Hf3Te (space group P4/mmm) / a learned potential, which relaxed it where DFT didn't / volume, as a learned potential alone relaxes it 21.58 Å³ per atom / formation energy, as a learned potential alone relaxes it -0.352 eV per atom / energy above rivals, as a learned potential alone relaxes it 110 meV per atom
Cu3Te2Se (space group Pmmn) / r2SCAN+rVV10 / energy of formation -0.1 eV per atom
LuYSb2 (space group R-3m) / r2SCAN meta-GGA / density 7.27 g/cm³ / cohesive energy 4.69 eV/atom / states at Fermi level 0.11 per eV per atom
KH4ClF4 (space group C2), gap: G0W0, wavelength: 157, thickness: 500 / r2SCAN+rVV10 with independent particles and G0W0's gap / spread of the onset of absorption between polarisations 0.42 eV / absorption coefficient at 157 nm 0.00 per μm / electronic permittivity by independent particles 1.92 / Abbe number 114.9